| formula | symmetry | method | result |
|---|---|---|---|
| Mg2CoCl6 | P-31m, No. 162 | HSE | max abs(m) in Co atomic spheres 2.69 Bohr magnetons |
| Sr3CaCu2O6 | Cm | HSE | max abs(m) in Cu atomic spheres 0.64 Bohr magnetons |